DFT results

r²SCAN+rVV10 predicts that the Sn2PbK2Se4 (0 1 0) surface [C2/m] (d_slab = 6.2 Å) (remark: doubtful: it includes the strain energy of another functional's geometry) has a surface energy γ of 0.44 J/m^2.